Relaxed structures from a DFT study of an O vacancy near the interface of Al2O3 on In-terminated InP(001)

They can include metastable forms and reference structures, such as a clean host or a free molecule. Learned potentials proposed many of the starting structures, and made any amorphous part.

A periodic cell (Al58H2In56O97P48, charge +2), relaxed in r2SCAN:
261
Lattice="11.8136 0 0 0 11.8136 0 0.3338 0.4991 31.6408" pbc="T T T"
In 0.519 0.165 0.121
In 6.534 5.773 0.094
In 11.472 6.385 0.147
In 9.004 3.09 0.183
O 7.83 10.807 0.182
In 2.796 3.361 0.257
In 6.036 0.071 0.471
In 8.951 9.25 0.985
In 2.935 9.137 1.075
P 4.546 4.811 1.542
P 7.413 1.814 1.696
P 10.307 4.708 1.685
P 1.557 1.77 1.835
P 1.345 7.439 1.834
P 7.343 7.528 1.834
P 10.662 10.822 1.874
P 4.544 10.688 2.092
In 5.903 3.315 3.145
In 8.966 0.354 3.205
In 11.831 3.253 3.19
In 3.064 6.105 3.213
In 8.876 6.115 3.294
In 0.06 9.143 3.331
In 2.966 0.39 3.42
In 5.982 9.037 3.407
P 4.554 1.827 4.745
P 10.373 1.822 4.732
P 1.555 4.661 4.683
P 7.388 4.665 4.739
P 10.38 7.619 4.724
P 7.52 10.616 4.684
P 4.416 7.613 4.775
P 1.556 10.596 4.796
In 6.009 0.264 6.166
In 11.837 0.29 6.179
In 3.01 3.226 6.213
In 8.886 3.231 6.227
In 0.089 6.158 6.168
In 5.946 6.156 6.216
In 8.935 9.124 6.199
In 3.008 9.129 6.269
P 1.528 1.735 7.656
P 7.443 1.727 7.69
P 4.476 4.69 7.688
P 10.404 4.703 7.654
P 1.522 7.634 7.687
P 7.435 7.655 7.652
P 4.52 10.618 7.665
P 10.395 10.607 7.663
In 8.923 0.249 9.147
In 3.005 0.259 9.123
In 5.956 3.21 9.14
In 11.863 3.207 9.126
In 3.006 6.159 9.145
In 8.928 6.184 9.113
In 5.966 9.119 9.138
In 11.854 9.123 9.132
P 4.468 1.739 10.601
P 10.407 1.722 10.616
P 1.508 4.7 10.602
P 7.451 4.704 10.583
P 4.507 7.61 10.607
P 10.395 7.639 10.612
P 1.515 10.599 10.599
P 7.448 10.579 10.611
In 5.975 0.274 12.036
In 2.982 3.222 12.044
In 8.931 3.234 12.037
In 2.97 9.065 12.006
In 11.856 0.234 12.108
In 6 6.156 12.095
In 11.862 6.163 12.091
In 8.905 9.089 12.075
P 4.478 10.537 13.41
P 1.494 1.79 13.542
P 7.446 1.778 13.495
P 4.496 4.653 13.529
P 10.379 4.691 13.567
P 1.528 7.64 13.573
P 7.499 7.596 13.609
P 10.351 10.552 13.575
In 3.031 12.045 14.809
In 5.98 9.163 14.911
In 8.881 0.295 14.965
In 5.944 3.171 15.011
In 3.028 6.125 14.969
In 11.809 3.227 15.065
In 8.955 6.101 15.137
In 11.763 9.009 15.051
P 1.424 10.715 16.28
P 4.666 1.404 16.363
P 4.611 7.587 16.405
P 7.309 10.728 16.426
P 10.303 1.726 16.524
P 1.588 4.674 16.491
P 7.415 4.582 16.584
P 10.522 7.446 16.715
In 2.967 9.118 17.392
In 3.014 2.836 17.475
In 8.854 9.123 17.534
In 11.998 0.439 17.895
In 6.353 6.452 17.896
In 8.798 3.024 18.131
O 1.451 7.983 18.331
In 0.576 6.124 18.36
In 6.048 12.049 18.355
O 1.476 1.924 18.625
O 7.395 8.047 18.625
O 7.56 1.528 19.13
O 4.283 3.219 19.1
H 9.623 4.049 19.247
O 2.773 10.063 19.309
O 8.621 10.272 19.371
O 3.161 5.935 19.556
Al 1.394 8.983 19.75
O 4.384 0.574 19.768
O 0.642 4.498 19.805
Al 4.427 4.789 19.802
O 5.7 10.153 19.845
O 11.249 11.799 19.767
O 5.89 5.797 19.871
Al 7.21 9.211 19.952
Al 1.114 2.835 20.059
O 11.618 9.413 20.272
Al 4.059 10.734 20.335
Al 10.111 10.455 20.385
O 11.679 6.868 20.633
Al 4.225 2.122 20.66
Al 7.592 1.737 20.881
O 11.552 2.286 20.998
Al 2.944 6.665 21.09
O 2.204 8.216 21.122
O 2.475 2.677 21.18
O 5.988 2.405 21.288
Al 0.325 5.365 21.289
Al 11.577 0.584 21.442
O 7.064 8.092 21.399
O 9.468 9.097 21.373
O 8.794 2.728 21.54
O 4.359 4.133 21.453
Al 6.072 6.625 21.45
Al 11.021 8.223 21.599
O 10.099 11.565 21.933
O 3.222 10.509 21.977
O 7.326 12.138 22.022
Al 10.356 2.983 22.12
O 1.974 5.498 22.099
O 4.408 6.791 22.078
O 10.863 4.674 22.287
O 4.194 1.049 22.393
Al 2.856 3.918 22.49
O 1.118 0.53 22.63
Al 5.762 3.855 22.565
O 6.695 5.394 22.588
Al 8.439 8.375 22.632
Al 2.177 9.163 22.615
O 9.925 7.26 22.799
O 0.336 9.052 22.837
Al 5.878 1.055 22.85
Al 8.719 11.537 23.058
Al 2.828 11.9 23.111
O 10.971 2.174 23.548
Al 10.191 5.724 23.543
O 6.375 2.625 23.681
O 1.59 3.5 23.727
O 4.301 4.52 23.746
O 8.365 9.911 23.659
Al 3.8 6.428 23.831
O 2.9 7.979 23.767
Al 0.952 1.817 23.977
O 7.582 7.629 24.079
Al 7.18 5.943 24.247
O 8.791 1.033 24.258
O 2.017 10.288 24.272
O 8.842 5.111 24.448
Al 12.02 9.868 24.413
O 11.662 5.951 24.541
O 2.703 1.144 24.573
O 6.186 12.13 24.554
Al 1.201 4.824 24.845
Al 7.268 1.696 24.864
O 5.204 6.72 24.858
O 10.607 10.439 25.113
Al 10.241 1.643 25.228
O 2.668 5.714 25.232
Al 2.425 8.796 25.228
Al 8.108 8.995 25.205
O 12.025 1.424 25.52
Al 4.929 4.666 25.476
O 6.692 4.757 25.463
O 0.716 8.496 25.585
O 6.211 9.507 25.556
Al 11.277 7.276 25.684
O 9.536 7.663 25.733
O 10.154 3.351 26.049
Al 8.428 4.12 25.963
Al 3.617 1.431 26.089
Al 5.347 8.056 26.051
Al 6.027 11.201 26.085
O 4.47 3.056 26.183
O 7.737 2.504 26.291
O 1.066 4.213 26.499
O 3.565 8.498 26.503
O 9.668 0.608 26.68
O 4.519 11.837 26.712
O 8.48 9.77 26.8
Al 10.169 10.658 26.832
Al 0.753 0.976 27.088
O 4.449 5.412 27.109
Al 2.603 5.053 27.179
O 11.05 6.361 27.168
Al 9.289 6.681 27.228
O 0.335 11.139 27.222
Al 11.394 3.588 27.3
O 6.493 7.438 27.263
O 2.376 1.496 27.366
O 6.886 12.088 27.426
O 8.555 5.115 27.454
Al 8.34 1.35 27.706
O 1.85 6.545 27.921
Al 4.781 3.68 27.968
O 11.535 2.006 28.116
Al 2.774 8.053 28.096
Al 7.601 8.927 28.211
Al 5.591 6.353 28.403
O 10.736 9.519 28.361
O 3.051 3.853 28.469
O 4.869 2.084 28.631
Al 12.062 6.15 28.575
O 8.828 7.562 28.599
O 5.989 9.692 28.567
Al 5.357 12.169 28.557
O 6.121 4.657 28.736
O 8.497 2.761 28.799
Al 0.378 10.373 28.779
O 11.7 4.453 28.86
O 4.191 7.464 28.866
O 1.996 9.49 28.902
Al 3.059 1.939 29.005
Al 7.862 4.336 28.976
O 9.16 12.225 29.174
O 3.662 11.951 29.335
Al 10.668 1.235 29.486
Al 9.954 8.504 29.64
O 11.503 7.233 29.749
Al 5.272 8.609 29.721
O 8.404 9.612 29.699
O 11.797 11.707 29.909
O 6.306 7.191 29.978
Al 3.025 10.532 30.032
O 6.403 12.027 30.048
Al 8.017 11.255 30.076
O 1.727 2.153 30.184
Al 0.586 3.515 30.231
O 8.167 4.921 30.65
O 10.922 2.515 30.767
O 4.204 9.441 30.781
H 4.266 2.974 30.893
O 1.319 4.797 31.183
O 10.321 8.502 31.381
O 2.1 10.855 31.464

A periodic cell (Al58H2In56O97P48, charge +2), relaxed in r2SCAN:
261
Lattice="11.8136 0 0 0 11.8136 0 0.3338 0.4991 31.6408" pbc="T T T"
In 0.533 0.211 0.07
In 6.565 5.807 0.082
In 11.473 6.429 0.079
In 9.012 3.095 0.165
In 2.793 3.4 0.247
O 7.781 10.755 0.181
In 6.019 0.069 0.474
In 8.964 9.249 0.981
In 2.909 9.17 1.095
P 4.556 4.841 1.515
P 10.319 4.738 1.643
P 7.412 1.821 1.67
P 1.554 1.8 1.817
P 1.327 7.451 1.814
P 7.356 7.538 1.839
P 10.669 10.853 1.825
P 4.53 10.71 2.106
In 5.903 3.331 3.125
In 8.971 0.368 3.185
In 11.827 3.281 3.174
In 3.058 6.122 3.196
In 8.889 6.115 3.287
In 0.05 9.168 3.31
In 2.951 0.421 3.421
In 5.982 9.056 3.404
P 10.371 1.841 4.714
P 4.552 1.851 4.735
P 1.553 4.68 4.673
P 7.387 4.674 4.726
P 10.378 7.639 4.711
P 7.525 10.634 4.673
P 4.412 7.626 4.762
P 1.544 10.614 4.784
In 6.004 0.28 6.158
In 11.828 0.306 6.175
In 3.005 3.244 6.211
In 8.881 3.239 6.222
In 0.084 6.177 6.163
In 5.941 6.166 6.208
In 8.93 9.135 6.197
In 2.999 9.143 6.259
P 10.398 4.716 7.646
P 7.427 7.664 7.646
P 1.522 1.748 7.651
P 7.437 1.738 7.687
P 4.472 4.704 7.686
P 1.518 7.648 7.683
P 4.513 10.631 7.656
P 10.389 10.62 7.66
In 2.996 0.267 9.125
In 5.948 3.22 9.145
In 11.854 3.218 9.127
In 2.998 6.17 9.148
In 8.917 6.19 9.116
In 5.955 9.127 9.137
In 11.846 9.133 9.136
In 8.914 0.258 9.15
P 4.459 1.747 10.602
P 10.398 1.731 10.617
P 1.5 4.707 10.603
P 7.44 4.712 10.591
P 4.497 7.619 10.61
P 10.387 7.646 10.612
P 1.506 10.608 10.605
P 7.439 10.585 10.61
In 5.965 0.278 12.043
In 8.92 3.238 12.049
In 2.959 9.07 12.02
In 11.843 0.241 12.119
In 2.971 3.227 12.053
In 5.982 6.161 12.109
In 11.85 6.166 12.099
In 8.895 9.093 12.081
P 4.47 10.542 13.419
P 7.434 1.778 13.504
P 4.477 4.657 13.545
P 1.482 1.795 13.553
P 10.371 4.691 13.577
P 1.515 7.638 13.582
P 7.487 7.601 13.615
P 10.336 10.557 13.585
In 3.022 0.237 14.822
In 5.968 9.167 14.927
In 8.866 0.298 14.987
In 5.927 3.166 15.025
In 2.998 6.116 14.999
In 11.804 3.233 15.09
In 8.937 6.096 15.143
In 11.753 9.012 15.062
P 1.422 10.708 16.286
P 4.646 1.41 16.385
P 4.6 7.581 16.408
P 10.303 1.716 16.544
P 1.553 4.684 16.54
P 7.286 10.738 16.451
P 7.407 4.571 16.594
P 10.492 7.454 16.719
In 2.959 9.109 17.408
In 2.994 2.843 17.507
In 8.829 9.126 17.553
In 0.19 0.42 17.914
In 6.332 6.438 17.904
In 8.783 3.003 18.148
O 1.447 7.962 18.331
In 0.482 6.14 18.408
In 6.013 12.041 18.398
O 7.356 8.048 18.621
O 1.482 1.895 18.66
O 4.301 3.157 19.123
O 7.555 1.507 19.163
H 9.599 4.02 19.28
O 2.763 10.053 19.318
O 8.618 10.239 19.405
O 3.235 5.887 19.546
O 4.359 0.529 19.804
O 0.678 4.46 19.83
Al 4.477 4.728 19.815
Al 1.405 8.95 19.762
O 11.259 11.767 19.779
O 5.945 5.731 19.88
O 5.675 10.123 19.908
Al 7.189 9.191 19.97
Al 1.126 2.798 20.102
O 11.642 9.389 20.302
Al 10.129 10.414 20.408
Al 4.021 10.692 20.399
O 11.662 6.821 20.589
Al 4.223 2.074 20.692
Al 7.613 1.702 20.917
O 11.57 2.238 21.045
Al 3.002 6.63 21.067
O 2.259 8.166 21.089
O 2.491 2.639 21.224
O 5.991 2.337 21.327
Al 0.365 5.351 21.297
O 7.084 8.051 21.397
O 9.499 9.076 21.405
Al 11.611 0.525 21.46
O 4.382 4.084 21.469
Al 6.114 6.572 21.453
O 8.81 2.692 21.597
Al 11.059 8.185 21.652
O 10.112 11.551 21.946
O 3.128 10.445 22.028
O 2.019 5.486 22.105
O 4.453 6.747 22.08
O 7.349 12.095 22.053
Al 10.383 2.952 22.159
O 10.931 4.636 22.318
O 4.209 0.94 22.432
Al 2.874 3.896 22.516
Al 5.773 3.8 22.587
O 6.732 5.323 22.584
Al 8.46 8.329 22.622
Al 2.053 9.067 22.621
O 1.136 0.525 22.664
O 9.864 7.164 22.744
Al 5.89 0.995 22.875
O 0.361 8.785 22.894
Al 8.742 11.481 23.063
Al 2.817 11.831 23.182
Al 10.248 5.703 23.548
O 10.986 2.192 23.627
O 6.396 2.574 23.707
O 8.395 9.863 23.686
O 1.586 3.507 23.753
O 4.315 4.486 23.757
Al 3.808 6.402 23.807
O 2.932 7.966 23.762
Al 0.968 1.808 23.981
O 7.55 7.575 24.055
Al 7.27 5.87 24.21
O 8.823 0.947 24.308
O 8.913 5.064 24.462
O 11.704 6.042 24.531
O 2.064 10.339 24.469
O 2.725 1.181 24.595
O 6.212 12.085 24.586
Al 1.198 4.86 24.847
Al 7.295 1.645 24.882
O 5.186 6.655 24.877
O 2.685 5.704 25.248
Al 2.481 8.743 25.225
Al 8.038 8.928 25.176
Al 10.259 1.578 25.256
O 10.646 10.333 25.384
O 12.038 1.152 25.482
Al 4.972 4.718 25.476
O 6.745 4.749 25.465
O 6.149 9.467 25.507
Al 0.521 10.377 25.463
Al 11.303 7.465 25.593
O 9.514 7.709 25.689
O 0.852 8.567 25.882
Al 8.465 4.091 25.969
Al 5.336 8.007 26.036
Al 3.679 1.475 26.082
O 10.185 3.285 26.062
Al 6.026 11.153 26.11
O 4.532 3.092 26.192
O 7.76 2.482 26.3
O 1.067 4.201 26.492
O 3.609 8.446 26.521
O 4.54 11.862 26.732
O 9.657 0.579 26.761
O 8.291 9.717 26.801
Al 9.83 10.602 26.902
Al 0.868 1.01 27.095
O 4.479 5.432 27.125
O 11.092 6.452 27.079
O 0.873 11.075 27.112
Al 2.629 5.049 27.168
Al 9.336 6.697 27.166
Al 11.4 3.605 27.301
O 6.484 7.435 27.276
O 2.443 1.614 27.356
O 8.623 5.12 27.437
O 6.898 12.072 27.45
Al 8.314 1.374 27.747
O 1.878 6.514 27.931
Al 4.824 3.699 27.965
O 11.572 1.995 28.063
Al 2.785 8.026 28.093
Al 7.511 8.837 28.243
O 10.728 9.678 28.283
Al 5.579 6.359 28.419
O 3.095 3.883 28.485
Al 12.057 6.194 28.504
O 8.873 7.58 28.544
O 4.908 2.107 28.646
O 5.933 9.687 28.576
Al 5.346 12.179 28.554
O 6.159 4.682 28.743
Al 0.47 10.369 28.685
O 8.521 2.793 28.806
O 11.672 4.495 28.841
O 4.177 7.438 28.928
O 2.025 9.447 28.944
Al 3.097 1.998 29.022
Al 7.903 4.38 28.968
O 9.148 12.249 29.228
O 3.644 11.981 29.334
Al 10.685 1.237 29.442
Al 9.968 8.562 29.575
O 8.397 9.623 29.634
O 11.524 7.32 29.664
Al 5.236 8.615 29.751
O 11.881 11.735 29.753
O 6.355 7.249 29.957
Al 3.032 10.55 30.041
Al 7.987 11.247 30.076
O 6.383 12.027 30.051
O 1.725 2.198 30.162
Al 0.583 3.558 30.213
O 8.205 4.963 30.639
O 10.938 2.516 30.726
O 4.206 9.473 30.818
H 4.234 2.974 30.877
O 1.313 4.84 31.161
O 10.325 8.548 31.319
O 2.091 10.884 31.461

A periodic cell (Al58H2In56O97P48), relaxed in r2SCAN:
261
Lattice="11.8136 0 0 0 11.8136 0 0.3338 0.4991 31.6408" pbc="T T T"
In 6.535 5.72 0.042
In 0.528 0.119 0.118
O 7.89 10.823 0.125
In 9.043 3.039 0.157
In 2.836 3.304 0.247
In 11.52 6.322 0.204
In 6.078 0.062 0.406
In 8.962 9.242 0.957
In 2.974 9.124 1.054
P 4.551 4.795 1.52
P 7.424 1.802 1.673
P 10.309 4.661 1.692
P 1.56 1.746 1.817
P 1.374 7.446 1.841
P 7.334 7.516 1.777
P 10.66 10.817 1.871
P 4.575 10.7 2.048
In 5.915 3.314 3.123
In 8.97 0.356 3.199
In 0.035 3.234 3.19
In 3.084 6.101 3.203
In 8.867 6.122 3.257
In 0.068 9.152 3.321
In 2.984 0.38 3.395
In 5.995 9.039 3.37
P 4.546 1.848 4.716
P 10.365 1.835 4.724
P 1.555 4.676 4.663
P 7.378 4.69 4.714
P 4.418 7.637 4.749
P 10.362 7.64 4.685
P 7.511 10.63 4.661
P 1.554 10.617 4.779
In 6.003 0.295 6.14
In 0.082 6.195 6.13
In 11.839 0.318 6.175
In 3.013 3.253 6.201
In 8.884 3.27 6.211
In 5.944 6.189 6.205
In 8.933 9.153 6.182
In 3.004 9.154 6.254
P 1.513 1.788 7.638
P 10.387 4.772 7.613
P 7.418 7.706 7.629
P 4.499 10.672 7.627
P 10.374 10.653 7.644
P 7.419 1.779 7.653
P 4.458 4.738 7.669
P 1.493 7.678 7.655
In 2.993 0.312 9.11
In 8.902 0.319 9.128
In 5.947 3.267 9.132
In 11.853 3.297 9.096
In 2.978 6.215 9.13
In 8.917 6.247 9.102
In 5.944 9.186 9.113
In 11.835 9.177 9.125
P 10.362 1.847 10.549
P 4.444 1.807 10.576
P 1.483 4.773 10.593
P 7.429 4.782 10.554
P 4.459 7.703 10.556
P 10.36 7.719 10.602
P 1.487 10.673 10.569
P 7.403 10.668 10.575
In 5.945 0.357 12.046
In 11.827 0.376 12.031
In 2.969 3.292 12.048
In 8.913 3.336 12.041
In 5.951 6.253 12.047
In 2.932 9.14 12.008
In 11.84 6.257 12.101
In 8.858 9.193 12.062
P 4.424 10.636 13.405
P 1.462 1.864 13.516
P 7.401 1.893 13.48
P 4.463 4.77 13.486
P 10.281 10.76 13.46
P 10.35 4.795 13.565
P 1.49 7.743 13.574
P 7.398 7.722 13.553
In 2.979 0.314 14.845
In 11.674 9.228 14.927
In 5.883 9.252 14.946
In 8.829 0.414 14.972
In 5.913 3.322 14.993
In 2.94 6.147 14.998
In 11.855 3.37 15.07
In 8.915 6.297 15.076
P 4.564 1.62 16.345
P 1.396 10.777 16.309
P 4.527 7.644 16.416
P 7.18 10.901 16.42
P 10.311 1.839 16.485
P 7.42 4.719 16.54
P 10.412 7.753 16.545
P 1.467 4.843 16.587
In 2.906 3.028 17.514
In 2.759 9.015 17.466
In 8.723 9.284 17.48
In 11.984 0.552 17.896
In 6.287 6.516 17.914
In 8.815 3.158 18.085
In 5.958 0.51 18.276
In 11.709 6.154 18.491
O 1.288 7.917 18.456
O 7.34 8.117 18.594
O 1.451 2.011 18.729
O 7.584 1.636 19.102
O 4.271 3.233 19.137
H 9.601 4.094 19.301
O 2.707 10.03 19.369
O 8.607 10.257 19.424
O 3.362 6.037 19.631
O 11.156 11.856 19.735
O 4.388 0.56 19.794
Al 4.519 4.799 19.848
O 6.023 5.756 19.917
Al 1.356 8.897 19.877
Al 7.171 9.209 19.981
O 5.63 10.027 20.013
O 0.834 4.571 20.124
Al 1.169 2.9 20.208
Al 4.04 10.688 20.345
Al 10.108 10.458 20.399
O 11.667 9.528 20.462
Al 4.255 2.131 20.683
Al 7.69 1.792 20.855
O 11.605 2.301 21.133
O 11.822 7.039 21.06
Al 3.064 6.725 21.154
O 2.288 8.259 21.248
O 6.059 2.396 21.286
O 2.534 2.626 21.318
Al 11.594 0.573 21.39
O 7.156 8.065 21.425
O 4.417 4.115 21.482
Al 0.46 5.481 21.526
Al 6.156 6.609 21.494
O 9.488 9.189 21.493
O 8.884 2.731 21.624
Al 11.069 8.398 21.861
O 3.235 10.544 22.048
O 10.17 11.581 22.008
O 7.397 12.123 21.95
Al 10.429 3.076 22.237
O 4.519 6.832 22.169
O 2.172 5.594 22.311
O 4.278 1.063 22.393
O 10.964 4.761 22.509
Al 5.812 3.84 22.591
Al 2.935 3.926 22.58
O 6.77 5.356 22.626
O 1.109 0.463 22.652
Al 8.458 8.391 22.697
Al 2.204 9.211 22.728
Al 5.965 1.048 22.778
O 9.95 7.389 22.968
O 0.387 9.343 23.033
Al 8.714 11.487 23.006
Al 2.897 11.977 23.066
O 11.034 2.251 23.693
O 6.448 2.589 23.671
Al 10.301 5.893 23.744
O 1.574 3.547 23.765
O 4.36 4.457 23.772
O 8.495 9.913 23.8
Al 0.979 1.826 23.93
Al 3.777 6.43 23.857
O 2.884 8.007 23.877
O 7.566 7.608 24.103
O 8.828 0.975 24.206
Al 7.262 5.899 24.275
Al 0.319 10.518 24.43
O 2.711 1.245 24.505
O 8.937 5.104 24.517
O 2.12 10.375 24.476
O 6.247 12.066 24.476
O 11.783 6.235 24.678
Al 7.306 1.633 24.833
Al 1.191 4.93 24.875
O 5.207 6.635 24.91
O 12.002 0.653 25.215
Al 10.231 1.518 25.195
O 2.742 5.633 25.306
Al 8.174 8.899 25.293
Al 2.519 8.87 25.357
Al 4.965 4.679 25.484
O 6.753 4.703 25.483
O 11.017 9.649 25.489
O 6.325 9.455 25.568
O 9.492 7.582 25.793
Al 11.389 7.725 25.883
Al 3.658 1.42 26.025
O 10.222 3.187 26.049
Al 8.486 4.05 25.955
Al 5.425 8.017 26.05
Al 6.048 11.146 26.003
O 4.534 3.008 26.158
O 7.822 2.411 26.258
O 1.268 8.252 26.399
O 1.048 4.133 26.465
O 3.783 8.573 26.499
O 4.539 11.8 26.601
O 9.707 12.206 26.573
O 8.543 9.668 26.909
Al 0.739 0.788 26.964
Al 10.229 10.445 26.991
O 2.336 1.394 27.235
Al 2.616 4.947 27.189
O 4.471 5.313 27.151
O 11.114 6.48 27.224
Al 11.419 3.507 27.303
Al 9.354 6.596 27.258
O 6.53 7.367 27.288
O 12.088 11.036 27.374
O 6.901 12.01 27.357
O 8.676 4.988 27.47
Al 8.382 1.219 27.644
Al 4.818 3.582 27.946
Al 2.617 7.977 27.867
O 11.549 1.861 27.983
O 1.913 6.317 28.09
Al 7.61 8.792 28.268
O 3.063 3.688 28.416
Al 5.538 6.282 28.381
O 10.767 9.358 28.484
Al 5.381 12.061 28.504
O 4.873 1.97 28.585
Al 12.078 6.063 28.602
O 6.03 9.646 28.592
O 6.159 4.569 28.713
O 8.822 7.418 28.665
O 4.119 7.45 28.74
O 8.515 2.623 28.777
O 11.694 4.347 28.848
Al 3.044 1.823 28.906
Al 0.388 10.247 28.907
Al 7.895 4.223 28.95
O 1.983 9.395 28.954
O 9.21 12.068 29.066
O 3.658 11.838 29.232
Al 10.693 1.137 29.432
Al 5.186 8.534 29.637
Al 9.958 8.336 29.718
O 11.446 7.045 29.838
O 8.415 9.482 29.773
O 6.206 7.109 29.956
Al 3.031 10.443 29.998
Al 8.038 11.156 30.028
O 11.767 11.621 29.977
O 6.442 11.972 29.993
O 1.732 2.048 30.116
Al 0.619 3.43 30.215
O 8.182 4.837 30.622
O 10.935 2.435 30.704
O 4.222 9.39 30.776
H 4.31 2.906 30.9
O 1.346 4.694 31.183
O 10.382 8.453 31.443
O 2.141 10.84 31.443
